First-principles data

With DFT-HSE06, we obtain for O on N's site with added H near the interface of pseudomorphic Al0.25Ga0.75N on GaN(0001) (4.2 Å into the GaN from its (0001) gallium-face interface with Al0.25Ga0.75N (interface 1)) (remark: one site in one model; the passivant doesn't stay bonded at the defect; not checked against measurements) a hydrogen binding energy relative to the interstitial 5.3 Å inside GaN, with the Fermi level at the valence band maximum of GaN (positive if bound) of -0.36 eV, a H binding energy, interstitial reference 5.3 Å into the GaN (positive = bound), EF at the GaN midgap of -0.36 eV and a binding energy of H (positive for bound) referenced to the H interstitial 5.3 Å deep in GaN, EF at the conduction-band minimum of GaN of 0.74 eV.